Simulation summary

According to r2SCAN, rhombohedral Fe3 Ge2 (space group R-3m) has an atomic volume of 14 Å³/atom.
At the r²SCAN+rVV10 level, zinc-blende CuBr shows a net spin moment of 0.0 Bohr magnetons per atom.
At the r2SCAN level, the (11-20) facet of rhombohedral S1 Se2 Te1 Zn4 (space group R3m) shows an ionization potential (IP) of 5.6 eV.
At the r2SCAN level, tetragonal Dy1 Ni4 P2 (space group P42/mnm) shows a D_calc of 8.59 g cm⁻³, an energy relative to the most stable decomposition products of 7 meV atom⁻¹ and a density of states at the Fermi level of 0.71 per eV per atom.
According to r2SCAN, Nb8Fe (space group Fmmm) has a superconducting gap variation across the Fermi surface (r2SCAN, SOC-corrected where applicable) of 34 %, a London magnetic penetration depth of the defect-free crystal (r2SCAN plus any SOC correction) of 49 nm, a ξ_0 (clean limit, r2SCAN + any SOC correction) of 68 nm, a λ⟨ω²⟩ (r2SCAN, with any SOC correction) of 259 meV² and an electron-phonon-coupling-weighted log-average phonon energy of 15.8 meV.
At the HSEsol level, monoclinic Ag1 Al1 S1 Te1 (space group Cc) shows a static dielectric constant of 8.
According to Boltzmann equation in r²SCAN+rVV10, Ag2CdSnSeS3 (space group Pc) (temperature: 300) has a lattice thermal conductivity (κ_xx + κ_yy + κ_zz)/3 at 300 K (r2SCAN, BTE) of 0.46 W m-1 K-1, a lattice thermal conductivity along the least conductive direction at 300 K (BTE, r2SCAN) of 0.44 W m-1 K-1, a ratio of κ_L in the most conductive direction to that in the least conductive at 300 K (Boltzmann transport, r²SCAN) of 1.12, a mean relative phonon linewidth at 300 K (dispersion-corrected r2SCAN) of 5.6 % and a wave-like tunneling fraction of the lattice thermal conductivity at 300 K from r2SCAN with van der Waals corrections of 27.72 %.
According to r2SCAN, trigonal Ge1 Ni2 Zn2 (space group P-3m1) has a median-to-maximum ratio of the plasma frequencies along the three principal axes of 1, a solar absorption efficiency of a flat surface of 40 %, a luminous transmittance in daylight (200 nm film) of 0.00 %, a LSPR quality factor −ε′/ε″ (λ = 555 nm) of 0.13, a spectral reflectance at 555 nm of 50 % and a ΔR between polarizations at 555 nm of 0 points.
According to r2SCAN, monoclinic Au4 In1 Li1 (space group C2/m) has an atomic volume of 18 Å³/atom.
At the isotropic Eliashberg theory in r²SCAN level, rock-salt HfC (space group Fm-3m) shows a r2SCAN-based critical temperature within the isotropic Migdal–Eliashberg formalism of 0.0 K.
At the r2SCAN level, YInO3 (space group P63cm) shows a highest directional κ_L at 300 K (r2SCAN) of 13.32 W m-1 K-1.
At the r²SCAN+rVV10 level, monoclinic Ag2 Cd1 Ge1 Se4 (space group Pc) shows an atomic volume of 26 Å³/atom.
According to r²SCAN+U, orthorhombic Al6 B2 Fe1 Mg1 O18 Si2 (space group Pmc21) has a bulk elastic modulus of 155 GPa.
At the r²SCAN+rVV10 level, orthorhombic Si1 Te4 Zr1 (space group Cmc21) shows a lattice contribution to the thermal conductivity along a at 300 K (Boltzmann transport, r2SCAN functional) of 8.66 W m-1 K-1, a lattice thermal conductivity along the b axis at 300 K (BTE, r2SCAN) of 1.17 W m-1 K-1, a lattice thermal conductivity κ_L in the c direction at 300 K from the phonon BTE with the r2SCAN functional of 3.04 W m-1 K-1, a Λ_50 at 300 K (phonon BTE, r2SCAN) of 52.4 nm, an isotopically pure average lattice thermal conductivity at 300 K (r2SCAN, BTE) of 4.43 W m-1 K-1 and a r2SCAN BTE 4ph share of heat-carrying phonon scattering at T = 300 K of 5.0 %.
According to the bands' velocities (r²SCAN, with PBEsol's spin-orbit correction), tetragonal Ac1 Ge3 Pt1 (space group I4mm) has a Drude plasma frequency calculated with r2SCAN of 4.73 eV.
At the Boltzmann equation in r²SCAN level, monazite-type LaVO4 (temperature: 300) shows a lattice thermal conductivity (κ_xx + κ_yy + κ_zz)/3 at 300 K (r2SCAN, BTE) of 2.21 W m-1 K-1, a lattice thermal conductivity along the least conductive direction at 300 K (BTE, r2SCAN) of 1.94 W m-1 K-1, a ratio of κ_L in the most conductive direction to that in the least conductive at 300 K (Boltzmann transport, r²SCAN) of 1.31, a mean relative phonon linewidth at 300 K (BTE, r2SCAN) of 3.06 % and a relative coherence contribution to the lattice thermal conductivity at 300 K (BTE, r2SCAN) of 19.41 %.